compound; theory; remark; vacuum work function [eV]
Ta-doped Ru(0001) with 0.25 ML Ta substituted in the surface layer; r²SCAN+rVV10; the added element's arrangement is assumed; 5.10